Calculated properties

Formula & System & Method & Remark & Result \\
\hline
α-cristobalite SiO$_2$(101) with 4.9 F atoms per nm² & ligand transfer F* + SiCl3(CH3) → Cl* + SiFCl2(CH3), which hands Cl to a top Si atom (originally bonded to 3 O and 1 F), 1.63 nm² cell & r2SCAN+rVV10 & this method missed its lab check on barriers & activation energy from the adsorbed state 2.07 eV; saddle-point energy relative to the separated reactants 1.68 eV; barrier for the reverse step, starting from the adsorbed products 1.96 eV; overall activation barrier including product desorption (maximum energy increase from any state to a subsequent one) 2.07 eV \\
dimerized silicon (100)-(2×1) whose dimers each carry one hydrogen atom and one OH group, the latter always on the same side of the row & reaction O-H* + AlMe3 → O-AlMe2* + CH4 (first ligand exchange), 1.18 nm² cell & RPBE//r2SCAN+rVV10 & r2SCAN+rVV10 missed its lab check on barriers & activation energy from the adsorbed state 0.40 eV; saddle-point energy relative to the reactant asymptote 0.24 eV; ΔE‡_rev (adsorbed products → TS) 1.81 eV \\
otherwise H-passivated Si(110) surface & reaction SiH2Cl2(g) → SiH2Cl* + Cl* (dissociative adsorption) at two bonded surface atoms (bare Ge and bare Ge), 1.25 nm² cell & HSE06-D3(BJ)//r2SCAN+rVV10 with a ωB97M-V cluster correction & r2SCAN+rVV10 missed its lab check on barriers & activation energy from the adsorbed state 0.47 eV; ΔE$_{TS}$ with reactants at infinite separation as reference -0.01 eV; ΔE‡_rev 1.74 eV; energetic span δE, max(E$_j$ − E$_i$) with state j after state i 0.47 eV \\
beta-Si$_3$N$_4$ (0001) surface, 6.0 NH$_2$/nm² + 6.0 NH/nm² & reaction N-H* + N-SiH(NMe2)2* → (N)2SiH(NMe2)* + HNMe2 (later ligand exchange; following N-H* + SiH(NMe2)3 → N-SiH(NMe2)2* + HNMe2; the grafted Si is bonded to one NH of the surface), 1.50 nm² cell & HSE06-D3(BJ)//r2SCAN+rVV10 & r2SCAN+rVV10 missed its lab check on barriers; a lower path may exist; may be largely strain & activation energy E$_a$ 2.41 eV; activation energy of the reverse reaction starting from an intermediate 1.38 eV; effective energy barrier including the desorption step (largest climb from any state to any later state) 2.41 eV \\